Calculated properties

Calculations on RuWO₅ (Amm2, #38) ((100)-plane biaxial strain: -0.75%) with WC (remark: doubtful: it includes the strain energy of another functional's geometry) yield an energy relative to the unstrained cell of 5.167 meV/atom.
Calculations on Cd₂SeTe (R3m, #160) ((0001)-plane biaxial strain: +3%) with PET-OMat-S+D3(BJ) (machine-learned potential) yield an energy relative to the unstrained cell of 12.51 meV/atom and a mean in-plane stress, positive in tension of 2.050 GPa.
Calculations on Nb₂AsP (Cm, #8) (-1.5% uniaxial deformation along [100]) with PET-MAD-S 1.6 (machine-learned potential) yield an energy relative to the unstrained cell of 1.991 meV/atom and a uniaxial stress, positive in tension of -2.640 GPa.
With PET-OMat-S+D3(BJ) (machine-learned potential), we obtain for SiO₂ (C2, #5) ((001)-plane biaxial strain: +0.75%) an energy relative to the unstrained cell of 0.684 meV/atom and a mean in-plane stress, positive in tension of 0.823 GPa.
With PW91, we obtain for tetragonal rutile SnO₂ (-1.5% uniaxial deformation along [100]) an energy relative to the unstrained cell of 1.049 meV/atom and a uniaxial stress, positive in tension of -1.629 GPa.
With GGA-PBE, we obtain for InGaAl₂N₄ (Cm, #8) (+1.6% equibiaxial strain in (001), other strain components zero) an energy relative to the unstrained cell of 6.717 meV/atom and a mean in-plane stress, positive in tension of 5.829 GPa.
With GGA-PBE, we obtain for SnSi₂O₆ (C222, #21) (uniaxial [010] strain of +3%, laterally clamped) an energy relative to the unstrained cell of 4.326 meV/atom and a uniaxial stress, positive in tension of 2.862 GPa.
With GGA-PBE, we obtain for Fe3Co2Pt (Imma) (+1% biaxial strain in the (001) plane, other dimensions held) (remark: doubtful) an energy relative to the unstrained cell of 2.978 meV/atom.
Calculations on IrCoGeSi (P2₁, #4) (uniaxial [001] strain of +2%, laterally clamped) with r²SCAN yield an energy relative to the unstrained cell of 2.297 meV/atom and a uniaxial stress, positive in tension of 2.921 GPa.
With GGA-PBEsol, we obtain for In₄Al₂N₄AsP (Cm, #8) (+3% uniaxial deformation along [010]) an energy relative to the unstrained cell of 5.598 meV/atom and a uniaxial stress, positive in tension of 3.569 GPa.
With GFN1-xTB (tight binding), we obtain for WC-type VN (P-6m2, #187) (+3% uniaxial deformation along [1-100]) an energy relative to the unstrained cell of 6.735 meV/atom and a uniaxial stress, positive in tension of 7.827 GPa.
With MACE-MPA-0 (machine-learned potential), we obtain for CdZnSn4O10 (Amm2) (-2% biaxial strain in the (010) plane) an energy relative to the unstrained cell of 7.387 meV/atom and a mean in-plane stress, positive in tension of -4.274 GPa.
With GGA-PBE, we obtain for elpasolite K₂NaAlF₆ ((111)-plane biaxial strain: +1.5%) an energy relative to the unstrained cell of 1.200 meV/atom and a mean in-plane stress, positive in tension of 1.263 GPa.
Calculations on SnGeSi2O8 (C2) (-1.5% biaxial strain in the (001) plane) with rigid-ion Morse (force field) yield an energy relative to the unstrained cell of 0.479 meV/atom and a mean in-plane stress, positive in tension of -0.209 GPa.
With GGA-PBE, we obtain for epsilon-FeSi (P213) (-1% uniaxial strain along [001]) an energy relative to the unstrained cell of 1.145 meV/atom and a uniaxial stress, positive in tension of -3.285 GPa.
With GGA-PBEsol, we obtain for Cs₂TiF₆ (P-3m1, #164) (-2.4% uniaxial deformation along [1-100]) an energy relative to the unstrained cell of 1.374 meV/atom and a uniaxial stress, positive in tension of -0.824 GPa.